Crystal, System, Method, Remark, ETS − E(separated reactants) [eV], Reaction barrier from the adsorbed state [eV]
non-crystalline SiO2 with 4.1 surface OH groups per square nanometer, "reaction O-[C3H9Si]* + RuCp2 → O-Ru(C5H5)* + [C3H9Si]C5H5 (RuCp2 = bis(cyclopentadienyl)ruthenium) at a full inhibitor layer of (dimethylamino)trimethylsilane (bound by SiMe3(NMe2) + H* → SiC3H9* + C2H7N; 2.8 per nm²), slab cell with a surface area of 1.45 nm²", rev-vdW-DF2//r2SCAN+rVV10, not checked against measurements; a higher saddle may lie on the way; one patch of a glass that a learned potential made; the slab has a lower form, 3.63, 4.08